Calculated properties

r²SCAN predicts that Sr₃Cu₂Sc₂O₅S₂ (I4/mmm) has a mass density of 4.83 g/cc, an energy above the lowest-energy combination of other phases of 46 meV per atom and a cohesive energy E_c of 5.61 eV per atom.

r²SCAN predicts that Sc₃₁InO₃₂(O₂)₁₆ (Cm) has a mass density of 4.14 g/cc, an energy above the lowest-energy combination of other phases of 81 meV per atom and a cohesive energy E_c of 6.31 eV per atom.

r²SCAN gives Na₂ZnP₂O₇ (P2₁/c) a mass density of 3.02 g/cc, an energy above the lowest-energy combination of other phases of 30 meV per atom and a cohesive energy E_c of 4.83 eV per atom.

r²SCAN gives Mn₂FeB₂ (P4/mbm) a mass density of 6.97 g/cc, an energy above the lowest-energy combination of other phases of 34 meV per atom, a cohesive energy E_c of 5.03 eV per atom and a total DOS at the Fermi energy of 0.52 per eV per atom.

r²SCAN+rVV10 gives stannite-type CuZn₂GaSe₄ a mass density of 5.48 g/cc, an energy above the lowest-energy combination of other phases of 4 meV per atom and a cohesive energy E_c of 3.36 eV per atom.

r²SCAN+rVV10 predicts that Pb₁₅RuTe₂₄ (P1) has a mass density of 7.82 g/cc, an energy above the lowest-energy combination of other phases of 117 meV per atom and a cohesive energy E_c of 3.11 eV per atom.

r²SCAN+rVV10 gives Cr₂ZrO₈ (P3̄m1) a mass density of 3.57 g/cc, an energy above the lowest-energy combination of other phases of -14 meV per atom and a cohesive energy E_c of 5.59 eV per atom.

r²SCAN+rVV10 predicts that AgHg₂AlTe₄ (I4̄2m) has a mass density of 6.70 g/cc, an energy above the lowest-energy combination of other phases of 2 meV per atom and a cohesive energy E_c of 2.58 eV per atom.

r²SCAN predicts that AgNb₁₄O₃₆ (Immm) has a mass density of 4.58 g/cc, an energy above the lowest-energy combination of other phases of 19 meV per atom, a cohesive energy E_c of 6.59 eV per atom and a total DOS at the Fermi energy of 0.07 per eV per atom.

r²SCAN predicts that ZrNi15Sb4 (P2/c) has a mass density of 9.61 g/cc, an energy above the lowest-energy combination of other phases of 60 meV per atom, a cohesive energy E_c of 4.40 eV per atom and a total DOS at the Fermi energy of 0.65 per eV per atom.

Experiment gives Zr2Be17 (R-3m) a density of 3.08 g/cm³ (X-ray). r²SCAN+rVV10 predicts that Zr₂Be₁₇ (R3̄m) has a mass density of 3.13 g/cc, an energy above the lowest-energy combination of other phases of -26 meV per atom, a cohesive energy E_c of 4.36 eV per atom and a total DOS at the Fermi energy of 0.16 per eV per atom.

r²SCAN gives Hf₃CN₂ (Immm) a mass density of 13.44 g/cc, an energy above the lowest-energy combination of other phases of -1 meV per atom and a total DOS at the Fermi energy of 0.25 per eV per atom.

In experiments on YNbO4 (C2/c), the density is 5.57 g/cm³ (β-fergusonite, calculated from cell). r²SCAN predicts that fergusonite YNbO4 (C2/c) has a mass density of 5.52 g/cc, an energy above the lowest-energy combination of other phases of -111 meV per atom and a cohesive energy E_c of 7.10 eV per atom.

r²SCAN+rVV10 predicts that CaSn₂P₂ (P6₃/mmc) has a mass density of 3.93 g/cc, an energy above the lowest-energy combination of other phases of 58 meV per atom and a cohesive energy E_c of 3.80 eV per atom.

r²SCAN gives LaPr₇Nb₈O₃₂ (C2) a mass density of 6.01 g/cc and an energy above the lowest-energy combination of other phases of 0 meV per atom.

r²SCAN gives DyNiGe₂ (Cmcm) a mass density of 8.72 g/cc, an energy above the lowest-energy combination of other phases of -16 meV per atom and a total DOS at the Fermi energy of 0.38 per eV per atom.

r²SCAN+rVV10 gives Tb₃₂ZnPo₃₁ (Pm3̄m) a mass density of 9.65 g/cc, an energy above the lowest-energy combination of other phases of 54 meV per atom and a total DOS at the Fermi energy of 0.57 per eV per atom.

GGA-PBEsol predicts that Ti₅In₂O₂ (Imma) has a mass density of 6.00 g/cc, an energy above the lowest-energy combination of other phases of 87 meV per atom and a total DOS at the Fermi energy of 0.65 per eV per atom.

r²SCAN+rVV10 predicts that Rb₂Ca(CO₃)₂ (R3̄m) has a mass density of 3.51 g/cc, an energy above the lowest-energy combination of other phases of -23 meV per atom and a cohesive energy E_c of 5.51 eV per atom.

As measured, DyAl2 (Fd-3m) has a density of 5.965 g/cm³ (X-ray density). r²SCAN predicts that MgCu2-type DyAl₂ has a mass density of 5.99 g/cc, an energy above the lowest-energy combination of other phases of -93 meV per atom and a total DOS at the Fermi energy of 0.69 per eV per atom.

r²SCAN gives Cu₂Nb₈O₂₁ (C2/m) a mass density of 5.87 g/cc, an energy above the lowest-energy combination of other phases of 12 meV per atom and a cohesive energy E_c of 6.48 eV per atom.

r²SCAN predicts that K2Al2Sb2O7 (P-3m1) has a mass density of 3.64 g/cc, an energy above the lowest-energy combination of other phases of -44 meV per atom and a cohesive energy E_c of 4.94 eV per atom.

In the lab, Tl2GeSe3 (P-1) shows a density of 6.81 g/cm³ (triclinic, X-ray density). r²SCAN gives Tl₂GeSe₃ (P1̄) a mass density of 6.52 g/cc, an energy above the lowest-energy combination of other phases of -2 meV per atom and a cohesive energy E_c of 3.05 eV per atom.

r²SCAN+rVV10 predicts that CdIn₂SnAs₄ (I4̄2m) has a mass density of 5.62 g/cc, an energy above the lowest-energy combination of other phases of 1 meV per atom and a cohesive energy E_c of 3.05 eV per atom.